ordered Cd0.4Hg0.2Zn0.4S (Cm, no. 8) by r2SCAN meta-GGA => electron effective mass 0.15 electron masses
wurtzite-stannite copper zinc germanium sulfide (Pmn2_1, no. 31), Br_S (site 2 of 3), 1 out of 16 by r²SCAN+D3(BJ) => net spin moment of the cell 1 μB, largest spin moment on one atom 0.206 μB
RbCrC2O6 (R-3), B substituting for C, 1 in 8 by HSE06 hybrid DFT => calculated widest gap near the Fermi level 3.042 eV, calculated gap between filled and empty levels 1.248 eV, net spin moment of the cell 11 μB, largest spin moment on one atom 2.630 μB
La4Pd2Ag5 (P2/m), (001) surface, 8.9 Å film by r2SCAN meta-GGA => surface energy 1.05 J/m²
(1 0 0) TiCo2Al surface (Imm2, no. 44), thickness t = 6.2 Å by DFT (PBEsol) => work function 4.23 eV
rhombohedral BiAlO3 (R3c, no. 161), Ta_Al, 1 out of 8 by r2SCAN meta-GGA => calculated widest gap near the Fermi level 2.095 eV
MoFe4Pt (F-43m, no. 216) by r²SCAN+rVV10 (remark: doubtful) => density of states within about 0.4 eV of the Fermi level 0.665 states/eV per atom, spin polarisation near the Fermi level -24.93 %, largest spin moment on one atom 2.577 μB
TaSnSSe3 (P3m1, no. 156), neutral Sn_S, 24 atoms per supercell, pure elements as reference by r²SCAN+D3(BJ) => formation energy 2.56 eV
Sn2PtS5Se (Cm, no. 8) by r²SCAN+D3(BJ) => mean spacing of the layers 5.794 Å
ordered Zr0.5Ti0.5CuSi2 (P4mm, no. 99), neutral Cu_Zr, supercell of 32 atoms by r²SCAN+rVV10+SOC => density of states within about 0.4 eV of the Fermi level 0.346 states/eV per atom
InGaSe3 (Cc, no. 9), neutral Ga_In, 30 atoms per supercell, pure elements as reference by DFT (PBEsol) => formation energy -0.15 eV
(0 0 1) bct tin surface (I4/mmm, no. 139), thickness t = 16.9 Å by optB86b-vdW => density of states within about 0.2 eV of the Fermi level 0.499 states/eV per atom
Nb6MnRh (Pm-3, no. 200), neutral Rh_Nb, 32 atoms per supercell, pure elements as reference by OFR2 (remark: doubtful: it includes the strain energy of another functional's geometry) => formation energy -0.65 eV
Hf3RhS6 (R-3), (11-20) surface, 9.1 Å film by HSE03 => calculated band gap 0.00 eV
FeGaAl (I4mm, no. 107) by PBEsol+DMFT => largest lasting moment of a d shell in the paramagnet 0.202 μB, largest instantaneous moment of a d shell 1.629 μB, mass enhancement of the quasiparticles 1.496
Cs2ScCl5 (P4/mmm, no. 123), Mg_Sc, 1 out of 4 by TM (remark: doubtful: the moment doesn't fit the electron count, so bands are partly filled on this k-mesh) => net spin moment of the cell 0.877 μB, largest spin moment on one atom 0.141 μB